Calculated properties

fcc Cu, (311) slab | DFT (PBEsol) | surface energy 1.9 J m⁻² [experiment: Cu (Fm-3m): mean surface energy 1.7 J/m² (approximate, solid-vapour)]
NaInSe2 (space group R-3m) | an independent-particle absorption spectrum (r2SCAN, shifted to r2SCAN+rVV10's gap) | calculated blueshift of the optical absorption onset from the electronic band gap 0.63 eV
orthorhombic NbAl₂ (space group Pnma, #62) | DFT (r2SCAN) | ρph(300 K) along the best-conducting direction (r2SCAN, SOC-corrected where applicable) 21.43 micro-ohm cm
triclinic Ba₃Ga₄O₉ (space group P1̄, #2) | DFT (r2SCAN) | net magnetic moment μ 0.0 μB per atom
trigonal Ti₂SnO₆ (space group P3̄1m, #162) | Boltzmann equation in r2SCAN | wave-like tunneling fraction of the lattice thermal conductivity at room temperature from the Boltzmann transport equation with r2SCAN 8.00 % | κph anisotropy ratio (max/min, 300 K, r2SCAN-BTE) 1.04 | minimum over directions of the lattice thermal conductivity κl at room temperature from r2SCAN Boltzmann transport 7.93 W/m-K | average relative linewidth ⟨Γ/ω⟩ at room temperature from the r2SCAN phonon Boltzmann equation 5.50 % | r2SCAN direction-averaged lattice thermal conductivity κL at room temperature 8.17 W/m-K
cubic ZrAuIn (space group F4̄3m, #216) | r2SCAN+rVV10 | net magnetic moment μ 0.0 μB per atom
eta-Hf₃N₂ | DFT (r2SCAN) | λep⟨(ħω)²⟩ with the r²SCAN functional 425 meV² | logarithmic average phonon frequency ω_log in r2SCAN 24.4 meV
rhombohedral Ir₄Cu (space group R3̄m, #166) | DFT (r2SCAN) | V/N 14 Å^3/atom
Heusler Ni₂NbGa (space group Fm3̄m, #225), temperature: 1600 | PET-MAD | max(αa, αb, αc) − min(αa, αb, αc) for 300–1600 K (MD, universal ML potential) 0.0 10⁻⁶/K
RuAs (space group Pnma) | DFT (r2SCAN) | density ρ 9.60 g/cc | ΔE vs. competing phases 32 meV atom⁻¹ | cohesive energy per atom 4.89 eV per atom | electronic DOS g(EF) 0.17 per eV per atom
monoclinic HgHS (space group P2₁/c, #14) | r2SCAN+rVV10 | calculated Eg 1.6 eV
orthorhombic Ta₄SiC₂ (space group Cmcm, #63) | r2SCAN with the coupling to phonons | Sommerfeld constant γ from r2SCAN 7.43 mJ/(mol K²)